DFT results

[r2SCAN] ErCuAs2 [P4/nmm, tetragonal]: reflectance (λ = 450 nm) = 38 %, reflectance (λ = 550 nm) = 44 %, reflectance (λ = 633 nm) = 49 %, reflectance (λ = 650 nm) = 49 %
[r2SCAN] Ni2CuZn9 [P-1, triclinic]: 400–700 nm absorption cross section per volume of a sphere in water in the small-particle limit = 13 μm²/μm³, 700–1350 nm absorption cross section per volume of a sphere in water in the small-particle limit = 5.1 μm²/μm³
[r2SCAN] V5Ru4Pt [P4/mmm, tetragonal]: first-neighbor distance r(V–Ru) = 2.49 Å, first-neighbor distance r(V–Pt) = 2.75 Å
[r2SCAN+U] ZnNiVO(PO4)2 [Pnma, orthorhombic]: VB1–VB2 splitting in the spin channel of the VBM = 0.00 eV
[r2SCAN + spin-orbit coupling] Fr3(B12H12)I [R-3m, rhombohedral]: valence-band spin splitting Δv = 0.00 meV, linear spin-splitting coefficient for holes = 0.00 eV Å, spin-splitting energy ΔE (CB) = 0.00 meV, spin-splitting coefficient α for conduction electrons = 0.00 eV Å
[r2SCAN] EuCo2Al9 [P6/mmm]: magnetic moment per atom = 0.58 μ_B/atom
[r2SCAN+rVV10] ScZr4Te8 [R-3m, rhombohedral]: plasma energy ħω_p = 3.21 eV, vF,rms = 5.07 ×10⁵ m/s, ρλ = 25.4 ×10⁻¹⁶ Ω m², minimum unscreened plasma frequency = 2.10 eV, maximum Drude plasma frequency = 3.64 eV, best-axis ρλ = 19.7 ×10⁻¹⁶ Ω m²
[r2SCAN+rVV10] Fr6SnCl8 [R-3]: Pugh's ratio B/G = 3.45, longitudinal elastic wave velocity (vl) = 2.19 km/s, shear-wave speed cs = 1.00 km/s, mean sound speed = 1.13 km/s, Debye temp. = 99 K, κ_min = 0.20 W/mK
[r2SCAN+U] LiFe(SeO4)Cl [P21/m, monoclinic]: electron effective mass m* = 0.71 m₀
[HSE06] NiGa2CrO6 [C2/c]: computed direct gap Eg^dir = 1.38 eV
[r2SCAN] Zr2OsSi2 [P4/mbm, tetragonal]: minimum Si–Si interatomic distance = 2.42 Å, first-neighbor distance r(Os–Si) = 2.46 Å, first-neighbor distance r(Zr–Si) = 2.69 Å
[r2SCAN+U+rVV10] TlWOCl4 [C2/m, monoclinic]: me* along b = 0.58 m₀, electron effective mass along a = 11 m₀